DFT results

Zr4Ru7Ge6 (Im-3m, cubic), neutral Ru_{Ge} center, 34 atoms per supercell, pure elements as reference / hybrid DFT (HSE06) (remark: doubtful: it includes the strain energy of another functional's geometry) / energy of formation 1.85 eV
AuCNS (C2/c) / DFT (r2SCAN) (remark: doubtful) / enthalpy of formation 0.23 eV atom⁻¹
BaSrIn, (110) slab, approx. thickness 14 Å, Ca instead of the outermost Ba / DFT (r2SCAN) / workfunction 2.87 eV
BaCu2P2 (I4/mmm, tetragonal) / DFT (r2SCAN) / calculated band gap Eg 0.00 eV
(101)-oriented La5In3 surface (I4/mcm, tetragonal), film thickness 11.0 Å / DFT (r2SCAN) / workfunction 3.13 eV
(010)-oriented HfMoN2 surface (Pnma, orthorhombic), film thickness 6.0 Å / hybrid DFT (HSE06) (remark: doubtful: it includes the strain energy of another functional's geometry) / surface energy γ 2.44 J/m2
Co2Hf3Ge4 (C2/m, monoclinic) / HSEsol / calculated band gap Eg 0.00 eV
(001)-oriented BiGaO3 surface (P2_1/c, monoclinic), film thickness 15.1 Å / hybrid DFT (HSE06) / surface energy γ 0.40 J/m2
GeS2O8 (C2/m), Cl substituting for O (site 3 of 3), 1 in 24 / r2SCAN+D3(BJ) / substitution energy 2.81 eV
(100)-oriented ScCuSe2 surface (C2/m, monoclinic), film thickness 12.5 Å / PET-OMAD-S (machine-learned potential) / surface energy γ 0.30 J/m2
CsH2I (Pmmn), (100) surface, 10.8 Å film / PBEsol+D3(BJ) / surface energy γ 0.24 J/m2
Ru2GeSi (P21) / DFT (r2SCAN) / lattice parameter along the a axis 4.776 Å / unit-cell parameter b 4.785 Å / lattice parameter c 4.794 Å / mass per unit volume 9.181 g/cm³ / mean nearest-neighbour distance 2.413 Å / β (conventional cell) 90.99 deg
Hf2As (P31m, trigonal), Pb_{As} center (site 1 of 2), 1 out of 9 / MACE-MPA-0 (machine-learned potential) / substitution energy 3.58 eV
CoC4N2H4Cl2, neutral N_{C} center in a sheet, supercell size: 26 atoms / HSEsol (remark: doubtful) / ionization potential 5.52 eV
IrPt2, (10-10) slab, ~12 Å slab cut parallel to {211} of the cubic parent structure, with Ag occupying the outermost Pt sites / DFT (PBEsol) / mean density of states in a window of roughly ±0.2 eV centred on EF 1.222 states/eV per atom
Cd2Si2SbAs3 (C2) / DFT (r2SCAN) / cell volume per atom 25.5 Å³/atom